rhombohedral CaNiO₈Pd₃ (No. 166) by r2SCAN+U → shear modulus G 47 GPa, elastic modulus 119 GPa
monoclinic Cu₃HgTe₂ (No. 12) by r2SCAN+rVV10 → shear modulus G 13 GPa, elastic modulus 33 GPa